Within PBE+D3(BJ), AlB$_{3}$N$_{4}$ in P$\bar{4}$m2 is found to have a calculated maximum bandgap in the neighbourhood of the Fermi energy of 3.392 eV and a calculated gap between the highest occupied and lowest unoccupied levels of 3.392 eV.

Mg$_{14}$MoGa in Amm2 was studied in r²SCAN, where its DOS near E$_{F}$ (about ±0.4 eV) equals 0.509 states/eV per atom.

Within PBE+D3(BJ), a 2D sheet of iron(II) sulfide (FeS) in P4/nmm (3 layers) (remark: doubtful) is found to have a nearest-neighbor distance averaged over all atoms of 2.170 angstrom, a distance between the outermost atomic planes of 12.32 angstrom and a mean interlayer spacing ⟨d⟩ of 4.923 angstrom.

Within GGA-PBE, Li substituting for Zn (site 2 of 4) in MgZn2O3 in Cm (1 in 12) is found to have a lattice parameter along the a axis of 11.89 angstrom, a cell length b of 3.274 angstrom, a unit-cell parameter c of 7.737 angstrom, a ⟨d⟩ from the doped site to its 4 NNs of 2.007 angstrom and a relative change in volume per atom of -0.791 %.

The (110) facet of B2 cobalt aluminide (8.0 Å film) was studied in r²SCAN, where its work function Φ equals 4.92 eV.

Within GGA-PBEsol, a thin film exposing the (110) face of AuCu (about 10 Å thick, with Ir for the outermost Au) is found to have a work function Φ of 5.37 eV.

Within PET-OMat-S (machine-learned potential), the (100) surface of Ag3Al in Pmmn (6.9 Å film) is found to have a surface energy of 0.79 J/m^2.

Within GGA-PBEsol, the (110) facet of ordered Hf$_{0.5}$Ti$_{0.5}$Si$_{2}$ in F222 (4.3 Å film) (remark: doubtful) is found to have a work function Φ of 3.77 eV.

The (101) surface of theta-Al2Cu in I4/mcm (9.5 Å film) was studied in GGA-PBE, where its work function Φ equals 4.52 eV.

The (10-10) surface of NaLaTe2 in R-3m (4.0 Å film) was studied in r²SCAN, where its nearest-neighbor distance averaged over all atoms equals 3.022 angstrom, its height difference between the highest and lowest nuclei in the film equals 3.930 angstrom and its shortest interatomic contact equals 2.903 angstrom.

Within rev-vdW-DF2, Si substituting for Ge in Ge in P-3m1 (under -2% of biaxial strain in the (0001) plane, 1 in 36) is found to have a calculated gap between the highest occupied and lowest unoccupied levels of 0.000 eV.

Within rev-vdW-DF2, ScAuGe in P63mc is found to have a DOS near E$_{F}$ (about ±0.2 eV) of 0.303 states/eV per atom.